Computed values

## ordered Hf₀.₇₅Ti₀.₂₅N in No. 166, dilute limit of Nb doping
r²SCAN results
dissolution energy of niobium: -0.89 eV
enthalpy of dissolution per Nb atom at saturation: 0.02 eV
ΔV per Nb atom: -1.1 Å3

## Ti₄MoC₄ in No. 87, dilute limit of Nb doping
r²SCAN results
dissolution energy of niobium: -0.96 eV
enthalpy of dissolution per Nb atom at saturation: -0.01 eV
ΔV per Nb atom: 1.7 Å3

## TaRu₃ in No. 221, dilute limit of Nb doping
r²SCAN results
dissolution energy of niobium: -0.86 eV
enthalpy of dissolution per Nb atom at saturation: -0.07 eV
ΔV per Nb atom: 0.0 Å3

## Ti4GaN2 in Cmcm, dilute Nb solute
r²SCAN results
dissolution energy of niobium: 0.05 eV
enthalpy of dissolution per Nb atom at saturation: 0.29 eV
ΔV per Nb atom: 1.9 Å3

## HfZr₂N in No. 36, dilute limit of Nb doping
r²SCAN results
dissolution energy of niobium: 0.46 eV
enthalpy of dissolution per Nb atom at saturation: 0.46 eV
ΔV per Nb atom: -4.3 Å3

## W₈Cr in No. 139, dilute limit of Nb doping
r²SCAN results
dissolution energy of niobium: -0.70 eV
enthalpy of dissolution per Nb atom at saturation: -0.40 eV
ΔV per Nb atom: 5.7 Å3

## Zr8N5 in P-4m2, dilute Nb solute
r²SCAN results
dissolution energy of niobium: 0.44 eV
enthalpy of dissolution per Nb atom at saturation: 0.44 eV
ΔV per Nb atom: -3.3 Å3

## Zr₂TaC₂ in No. 15, dilute limit of Nb doping
r²SCAN results
dissolution energy of niobium: 0.02 eV
enthalpy of dissolution per Nb atom at saturation: 0.02 eV
ΔV per Nb atom: 0.6 Å3

## HfZr2N3 in P-3m1, dilute Nb solute
r²SCAN results
dissolution energy of niobium: -1.30 eV
enthalpy of dissolution per Nb atom at saturation: 0.17 eV
ΔV per Nb atom: -1.6 Å3

## AlB2-type ZrB2 in P6/mmm, dilute Nb solute
r²SCAN results
dissolution energy of niobium: -2.30 eV
enthalpy of dissolution per Nb atom at saturation: -0.01 eV
ΔV per Nb atom: -3.5 Å3

## Zr₃InN in No. 63, dilute limit of Nb doping
LDA results
dissolution energy of niobium: 0.42 eV
enthalpy of dissolution per Nb atom at saturation: 0.42 eV
ΔV per Nb atom: -3.7 Å3